DFT results

Calculations on a Ga atom (bonded to 4 O; 2.65 Å from the defect) at an O vacancy (charge +2; the missing O was bonded to 2 Ga and 1 Zn; nearest metals Zn at 1.7 Å, Ga at 2.6 Å, Ga at 2.8 Å, Ga at 3.6 Å and Ga at 3.7 Å) in low-density a-InGaZnO$_4$ (ρ = 5.24 g/cm³) with LAK on r2SCAN geometries (remark: such values missed their lab check; a learned potential made the glass; includes a lasting rearrangement of the glass) yield a ⁷¹Ga NMR quadrupolar coupling parameter C_Q of 24.8 MHz.